{"formula": "orthorhombic BeSiN2", "sg": "Pna21", "xc": "r²SCAN", "least direct gap in r2SCAN, from whose bands the model starts [eV]": 5.95}